At the GGA-PBEsol level, hexagonal ZnO (zinc oxide) (P6₃mc, No. 186) (wurtzite structure, in hydrostatic tension) shows a negative pressure −P at an average linear strain of 0.8% of 3.30 GPa, a negative pressure −P at an average linear strain of 2% of 7.61 GPa, a negative pressure −P at an average linear strain of 4% of 13.1 GPa, a negative pressure −P at an average linear strain of 6% of 17.1 GPa, a negative pressure −P at an average linear strain of 8% of 20.0 GPa and a negative pressure −P at an average linear strain of 10% of 21.8 GPa. At the GGA-PBEsol level, cubic GaSb (gallium antimonide) (F4̄3m, No. 216) (in hydrostatic tension) shows a negative pressure −P at an average linear strain of 0.8% of 1.17 GPa, a negative pressure −P at an average linear strain of 2% of 2.67 GPa, a negative pressure −P at an average linear strain of 4% of 4.58 GPa, a negative pressure −P at an average linear strain of 6% of 5.92 GPa, a negative pressure −P at an average linear strain of 8% of 6.83 GPa and a negative pressure −P at an average linear strain of 10% of 7.39 GPa. According to GGA-PBEsol, cubic AlAs (aluminum arsenide) (F4̄3m, No. 216) (in hydrostatic tension) has a negative pressure −P at an average linear strain of 0.8% of 1.65 GPa, a negative pressure −P at an average linear strain of 2% of 3.78 GPa, a negative pressure −P at an average linear strain of 4% of 6.58 GPa, a negative pressure −P at an average linear strain of 6% of 8.62 GPa, a negative pressure −P at an average linear strain of 8% of 10.0 GPa and a negative pressure −P at an average linear strain of 10% of 11.0 GPa. At the RPBE level, cubic BAs (boron arsenide) (F4̄3m, No. 216) (in hydrostatic tension) shows a negative pressure −P at an average linear strain of 0.8% of 2.84 GPa, a negative pressure −P at an average linear strain of 2% of 6.53 GPa, a negative pressure −P at an average linear strain of 4% of 11.4 GPa, a negative pressure −P at an average linear strain of 6% of 15.0 GPa, a negative pressure −P at an average linear strain of 8% of 17.5 GPa and a negative pressure −P at an average linear strain of 10% of 19.1 GPa. According to r²SCAN, cubic CoAl (cobalt aluminide) (Pm3̄m, No. 221) (in hydrostatic tension) (remark: run without spin, though a magnetic state lies lower at the highest stress) has a negative pressure −P at an average linear strain of 0.8% of 4.62 GPa, a negative pressure −P at an average linear strain of 2% of 10.5 GPa, a negative pressure −P at an average linear strain of 4% of 18.4 GPa, a negative pressure −P at an average linear strain of 6% of 24.2 GPa, a negative pressure −P at an average linear strain of 8% of 28.2 GPa and a negative pressure −P at an average linear strain of 10% of 31.0 GPa. At the r²SCAN level, cubic CdTe (cadmium telluride) (F4̄3m, No. 216) (in hydrostatic tension) (remark: past the first instability in r2SCAN) shows a negative pressure −P at an average linear strain of 12% of 6.18 GPa, a negative pressure −P at an average linear strain of 14% of 6.29 GPa, a negative pressure −P at an average linear strain of 16% of 6.27 GPa, a negative pressure −P at an average linear strain of 18% of 6.16 GPa and a negative pressure −P at an average linear strain of 20% of 5.99 GPa.